{"formula": "thermal ALD of CoSi2 on Si-terminated CoSi2(111) from Co(EtCp)2, then SiH3Cl", "case": "doses: 10 Pa for 2 s then 100 Pa for 10 s, with 5 s purges", "xc": "a mean-field microkinetic model on r2SCAN+rVV10//rev-vdW-DF2 (worse than guessing on published processes)", "remark": "this model missed its lab check; growth from the precursor alone may be false; the model has no sink for the precursor's carbon, so any that stays limits growth; no growth of CoSi2, with solid SiC favoured; that may be false, as this functional puts deposition too far uphill", "net Co gain per ALD cycle at a substrate temperature of 100 °C [atoms/nm²]": 0.00, "net Si gain per ALD cycle at a substrate temperature of 100 °C [atoms/nm²]": 0.00, "net Co gain per ALD cycle at a substrate temperature of 200 °C [atoms/nm²]": 0.00, "net Si gain per ALD cycle at a substrate temperature of 200 °C [atoms/nm²]": 0.00, "net Co gain per ALD cycle at a substrate temperature of 400 °C [atoms/nm²]": 0.00, "net Si gain per ALD cycle at a substrate temperature of 400 °C [atoms/nm²]": 0.00}